Compound; Space group; Case; Functional; Hole mass (harmonic mean over directions) [m_e]
BeZn4S5; I-4m2, tetragonal; -; vdW-DF-cx; 0.405
Li7NbO6; R3, rhombohedral; +1% equibiaxial strain in (0001); r2SCAN meta-GGA; 1.251
ordered In0.5Ga0.5Se; P3m1, trigonal; +1.5% biaxial strain parallel to (0001), zero out-of-plane strain; GLLB-SC; 0.272
GaGe2SbS5; -; isolated sheet, in the ScGe2SbS5 lattice; r2SCAN meta-GGA; 0.737